DFT results

dissociation step *Ru(C2H4)Cl3 → *RuCl3 + *C2H4 on the (0001) facet of Ru / RPBE//rev-vdW-DF2 (remark: this method puts whole depositions too far uphill) / reaction energy (each species adsorbed separately): 0.20 eV
the reaction Mo((CH3)3CN)2(CH3NCH2)(N(CH3)2)* → Mo((CH3)3CN)2(N(CH3)2)* + CH3NCH2* on Mo(321) / RPBE//rev-vdW-DF2 (remark: this method puts whole depositions too far uphill) / reaction energy (each species adsorbed separately): -1.80 eV